Simulation summary

Al<sub>2</sub>NP in P-6m2 was studied in PBE+D3(BJ), where its E<sub>f</sub> equals 0.18 eV atom⁻¹.